{"formula": "triclinic ordered CsAl0.5Ga0.5C2O6", "sg": "P-1", "case": "+1% uniaxial strain along [100]", "xc": "mBJ", "median energy of the optical transitions [eV]": 15.41}
{"formula": "InGa2Al3N6", "sg": "P3m1", "case": "-0.75% biaxial strain in the (0001) plane", "xc": "DFT-PBEsol", "remark": "without LO-TO splitting", "top optical phonon [cm-1]": 832}